Crystal  Symmetry  Functional  Result
PH4Cl  P4/nmm  r2SCAN+rVV10  volume 11 Å^3/atom
PaLa3Na3S8  R-3m  r2SCAN+rVV10  m*_DOS (electrons) 0.67 m_0; conduction-band effective DOS at 300 K 1.4e+19 cm^-3; gap to the next-higher conduction band in the same spin channel 0.16 eV; energy distance to the bottom of the conduction band of opposite spin 0.08 eV; valence-band density-of-states effective mass 10 m_0; effective density of states in the valence band at 300 K 8.2e+20 cm^-3
Yb3AuO6  P-1  r²SCAN  mean Bader atomic volume of ytterbium 12.1 Å3; mean Bader atomic volume of gold 17.0 Å3; mean Bader atomic volume of oxygen 12.7 Å3
Ag5Se  P-62m  r²SCAN  silver 4d occupation number per atom 9.9; barycentre of the filled part of the Ag 4d band referenced to the Fermi energy -4.71 eV; selenium 4p occupation number per atom 4.8; barycentre of the filled part of the Se 4p band referenced to the Fermi energy -3.94 eV
CaIrPdGe2  I-4m2  r²SCAN  NN Ir–Ge separation 2.48 angstrom; NN Pd–Ge separation 2.48 angstrom; NN Ca–Ge separation 3.23 angstrom
Sr3Cu2Al2  Pbcm  r²SCAN  copper 3d occupation number per atom 9.8; barycentre of the filled part of the Cu 3d band referenced to the Fermi energy -3.09 eV; aluminum 3p occupation number per atom 3.2; barycentre of the filled part of the Al 3p band referenced to the Fermi energy -1.52 eV
OsRb2Br4Cl2  C2/m  r2SCAN+rVV10  total magnetic moment per atom 0.0 μB per atom
C16H28Mg3N2O24  P-1  r2SCAN+rVV10  B_0 35 GPa
Ba2Sr3Bi3  P63/mcm  r2SCAN+rVV10  volume 41 Å^3/atom
CrSAt  Pmmn  r2SCAN+rVV10  abs(m_spin) on Cr (SOC) 2.84 μB; total spin moment M_spin with spin–orbit coupling (SOC) 3.03 μB per formula unit
Sn4Ag3PdSr2  P-4m2  r²SCAN  CIE L* 78; CIELAB a* (+ red, − green) 10; b* coordinate in CIELAB colour space 18; C*_ab 20
CuSrBa2  Cmcm  r2SCAN+rVV10  DOS at E_F 0.93 per eV per atom
MnTlF6  P-1  r2SCAN+U  E(VB) − E(VB−1) in the spin channel of the valence-band maximum 1.31 eV
Na2NbO6As  C2/c  r2SCAN shifted to the HSE06 gap  photon energy at which the direct absorption coefficient reaches 1 μm⁻¹ 5.14 eV; theoretical absorption edge offset above E_g 0.14 eV; photon energy at which the direct absorption coefficient reaches 10 μm⁻¹ 5.53 eV; α_direct at λ = 589 nm 0.00 per μm; ideal solar conversion efficiency of a 0.5 micron thick PV cell without phonon-assisted absorption 0.0 %
CdHgCs2Cl6  Fm-3m  r2SCAN+rVV10 shifted to the HSE06 gap  α_direct at λ = 589 nm 0.00 per μm; ideal solar conversion efficiency of a 0.5 micron thick PV cell without phonon-assisted absorption 4.3 %
BiRbCs  R3m  r2SCAN+rVV10  mean atoms-in-molecules (AIM) charge on Cs 0.62 e; mean atoms-in-molecules (AIM) charge on Rb 0.70 e; mean atoms-in-molecules (AIM) charge on Bi -1.33 e
La2Mg4NiCu  Amm2  r²SCAN  size of the Cu NMR quadrupolar coupling C_Q 35.2 MHz; highest pure quadrupole resonance frequency of copper 17.7 MHz
RuCs3F7  P4/mbm  r²SCAN  spontaneous magnetization 0.10 T
InSiO3  P-31m  r²SCAN  mean atoms-in-molecules (AIM) charge on In 1.37 e; mean atoms-in-molecules (AIM) charge on Si 3.33 e; mean atoms-in-molecules (AIM) charge on O -1.57 e
InCuY  Pmma  r²SCAN  hyperbolic bandwidth 0.00 eV; absorptive part ε_2 of the interband dielectric function averaged from 800 to 2500 nm 40
MnSr2O4  I4/mmm  r2SCAN + spin-orbit coupling  magnetic anisotropy constant K 0.056 MJ/m³; magnetic anisotropy energy (MAE) 0.031 meV per magnetic atom
Gd2H2ICl3  P3m1  r2SCAN+rVV10  mean atoms-in-molecules (AIM) charge on Gd 1.95 e; mean atoms-in-molecules (AIM) charge on H -0.60 e; mean atoms-in-molecules (AIM) charge on I -0.56 e; mean atoms-in-molecules (AIM) charge on Cl -0.71 e
C8H18Si2  P21/c  r2SCAN+rVV10  NN C–H separation 1.09 angstrom; smallest carbon–carbon separation d_min 1.22 angstrom; NN Si–C separation 1.84 angstrom
NpAlF6  Fm-3m  r2SCAN+U  volume 18 Å^3/atom